compound, case, method, remark, result
Ga2O3 in the amorphous phase, "Ga atom (neighbours O at 1.91, 1.91, 1.96 and 2.01 Å; H at 1.57 Å; nearest metal Ga at 2.77 Å; 1.57 Å from the defect) at an O vacancy with one H 2.1 Å away (charge -1; as H on metal; the missing O was bonded to 3 Ga; the metals nearest to the vacant site are Ga at 1.4 Å, Ga at 1.6 Å, Ga at 2.2 Å, Ga at 3.2 Å and Ga at 3.6 Å)", LAK on r²SCAN geometries, such values missed their lab check; a learned potential made the glass; metals trap two of the electrons, C_Q (e²qQ/h) of ⁷¹Ga -21.4 MHz; η (EFG) 0.60
a-InGaO (In:Ga = 1:5), "Ga atom (bonded to 5 O; to 4 O without the defect; 3.50 Å from the defect) at interstitial H (charge -1; as H on metal; nearest metals Ga at 1.5 Å, In at 2.2 Å, Ga at 2.7 Å, Ga at 3.1 Å and Ga at 3.2 Å)", HSE06 on r²SCAN geometries, such values missed their lab check; a learned potential made the glass; usually not the lowest form at this charge, C_Q (e²qQ/h) of ⁷¹Ga 18.5 MHz